First-principles data

## Cu$_6$InO$_8$ (space group I4/mmm, tetragonal)
SCAN+rVV10 results
density of states within about 0.4 eV of the Fermi level: 0.432 states/eV per atom